{"formula": "orthorhombic PtCu3", "sg": "No. 65", "xc": "r2SCAN", "volume [Å³/atom]": 12.6}
{"formula": "Hf2Zr3Rh", "sg": "R-3m", "xc": "SevenNet-l3i5 (machine-learned potential)", "remark": "without LO-TO splitting", "highest zone-center phonon frequency [cm-1]": 235}
{"formula": "tetragonal SrCa3Cu2", "sg": "No. 99", "xc": "PBEsol", "volume [Å³/atom]": 28.6}
{"formula": "SnZn3Se3Te", "sg": "R3m", "xc": "r2SCAN+SOC", "density of states within about 0.2 eV of the Fermi level [states/eV per atom]": 0.157}
{"formula": "trigonal NbWHfC3", "sg": "No. 156", "xc": "r2SCAN+rVV10", "formation energy [eV/atom]": -0.07}
{"formula": "tetragonal ScCoAl5", "sg": "No. 123", "xc": "MACE-MPA-0 (machine-learned potential)", "formation energy [eV/atom]": -0.49}
{"formula": "tetragonal Y2WMo", "sg": "No. 99", "xc": "PBEsol", "phonon-limited resistivity at 300 K [μΩ cm]": 29.7}
{"formula": "tetragonal Sc2GaAlN4", "sg": "No. 99", "xc": "HISS", "calculated smallest direct gap [eV]": 1.979, "hole mass (harmonic mean over directions) [m_e]": 0.407}
{"formula": "rhombohedral BaLaTe2", "sg": "No. 166", "xc": "HISS+SOC", "calculated band gap [eV]": 0.00}
{"formula": "Tl2ZnF4", "sg": "I4/mmm", "xc": "PET-MAD-S 1.6 (machine-learned potential)", "elastic constant C11 [GPa]": 75.72, "elastic constant C12 [GPa]": 30.81, "elastic constant C13 [GPa]": 28.99, "elastic constant C33 [GPa]": 62.58, "elastic constant C44 [GPa]": -0.57}
{"formula": "rhombohedral Ti2V3Ni", "sg": "No. 166", "xc": "LDA", "density of states within about 0.2 eV of the Fermi level [states/eV per atom]": 0.918}
{"formula": "Cs4BiAsSb4", "sg": "Fmm2", "xc": "r2SCAN", "mean electron effective mass [m_e]": 1.63}
{"formula": "monoclinic In3Ga2P2Sb3", "sg": "No. 5", "case": "-1.6% equibiaxial strain in (010)", "xc": "MACE-MPA-0 (machine-learned potential)", "lowest optical phonon at the zone centre (negative if imaginary) [cm⁻¹]": 58.31}
{"formula": "rhombohedral Ag3AuTe2", "sg": "No. 155", "xc": "HLE16", "remark": "doubtful", "hole mass (harmonic mean over directions) [m_e]": 1.101}
{"formula": "tetragonal Rb2In2PbSn", "sg": "No. 99", "xc": "PBEsol", "elastic constant C44 [GPa]": 7.18, "Poisson's ratio (Hill average)": 0.286, "longitudinal speed of sound in a polycrystal [km/s]": 2.334, "transverse speed of sound in a polycrystal [km/s]": 1.278, "elastic Debye temperature [K]": 129.0}
{"formula": "tetragonal CsRbK2OI2", "sg": "No. 107", "xc": "PET-MAD-S 1.6 (machine-learned potential)", "bulk modulus [GPa]": 13}